| Formula | Space group | Case | Method | Remark | Result |
|---|---|---|---|---|---|
| ZrVMoSi6 | P2 | (001) in-plane biaxial strain of +1.6%, no out-of-plane cell relaxation | GGA-PBEsol | - | DOS near E_F (about ±0.2 eV) 0.383 states/eV per atom; elastic strain energy 9.939 meV per atom; average in-plane stress (σ_xx + σ_yy)/2 (tensile > 0) 6.841 GPa |
| NiZnN2Cl2 | Amm2 | - | r²SCAN+rVV10 | - | DOS near E_F (about ±0.2 eV) 0.397 states/eV per atom |
| Sr2CoWS6 | Fm-3m | - | rVV10 | - | DOS near E_F (about ±0.2 eV) 0.410 states/eV per atom; spin polarisation near the Fermi level 4.34 %; maximum local spin moment 1.082 μ_B |
| HfWSi4 | Amm2 | - | GGA-PBE | - | DOS near E_F (about ±0.2 eV) 0.569 states/eV per atom |
| Hf2Ag | I4/mmm | at p = 6 GPa | SCAN | - | DOS near E_F (about ±0.2 eV) 0.360 states/eV per atom; ⟨v_F⟩ 5.220 10⁵ m/s |
| ReSSe | P-6m2 | - | r²SCAN | - | DOS near E_F (about ±0.2 eV) 0.808 states/eV per atom |
| Pb2RuSnO6 | C2/m | - | r²SCAN | - | DOS near E_F (about ±0.2 eV) 0.332 states/eV per atom; spin polarisation near the Fermi level -99.83 %; maximum local spin moment 1.419 μ_B |
| Cd3BiPAs2 | P-6m2 | - | GGA-PBEsol | - | DOS near E_F (about ±0.2 eV) 0.205 states/eV per atom |
| Sn3Si7 | I-4m2 | -0.75% uniaxial strain along [001] | optB88-vdW | - | DOS near E_F (about ±0.2 eV) 0.129 states/eV per atom |
| Ag | Fm-3m | at p = 9 GPa | WC | - | DOS near E_F (about ±0.2 eV) 0.252 states/eV per atom; ⟨v_F⟩ 14.51 10⁵ m/s |
| Nb5VN3 | Cm | (001) in-plane biaxial strain of +1.5%, no out-of-plane cell relaxation | r²SCAN+rVV10 | - | DOS near E_F (about ±0.2 eV) 0.442 states/eV per atom |
| TaMo2N3 | P-3m1 | at 6 GPa | GGA-PBE | - | DOS near E_F (about ±0.2 eV) 0.557 states/eV per atom |
| InAl2N2As | Imm2 | - | GGA-PBEsol | - | DOS near E_F (about ±0.2 eV) 0.203 states/eV per atom |
| Pt4Ge3 | C2/m | - | LAK | - | DOS near E_F (about ±0.2 eV) 0.375 states/eV per atom |
| LiAg3 | I4/mmm | - | WC | - | DOS near E_F (about ±0.2 eV) 0.293 states/eV per atom; ⟨v_F⟩ 10.71 10⁵ m/s |
| Ba2FeNbO6 | P4/mmm | - | GGA-PBE | not the ground state | DOS near E_F (about ±0.2 eV) 0.243 states/eV per atom; spin polarisation near the Fermi level -42.46 %; maximum local spin moment 3.427 μ_B |
| IrPdGe | P63/mmc | - | rSCAN | - | DOS near E_F (about ±0.2 eV) 0.508 states/eV per atom |
| ZrSnSe4 | - | 2D sheet, strained +0.8% along both in-plane axes | GGA-PBEsol | - | DOS near E_F (about ±0.2 eV) 0.204 states/eV per atom; elastic strain energy 1.045 meV per atom; average in-plane stress (tensile positive) 0.539 N/m |
| TaSbCl | P3m1 | - | PBE+D3(BJ) | - | DOS near E_F (about ±0.2 eV) 0.427 states/eV per atom; ⟨v_F⟩ 5.299 10⁵ m/s |
| ordered W0.5Mo0.5Se3 | P4/mmm | - | revTPSS | - | DOS near E_F (about ±0.2 eV) 0.767 states/eV per atom |
| Sr2PdZnSi6 | Cm | at p = 10 GPa | GGA-PBE | - | DOS near E_F (about ±0.2 eV) 0.223 states/eV per atom |
| ZrBi | P63/mmc | - | DFT-LDA | - | DOS near E_F (about ±0.2 eV) 0.458 states/eV per atom |
| Pd | I4/mmm | - | GGA-PBEsol | - | DOS near E_F (about ±0.2 eV) 1.505 states/eV per atom; ⟨v_F⟩ 4.203 10⁵ m/s; energy relative to fcc 43.37 meV per atom |
| MoSSe | P-3m1 | at p = 2 GPa | r²SCAN | - | DOS near E_F (about ±0.2 eV) 0.376 states/eV per atom |